Calculated properties

Zn2BiSbO6 (space group R-3) by r2SCAN+D3(BJ) → orientationally averaged effective hole mass (harmonic average) 1.213 mₑ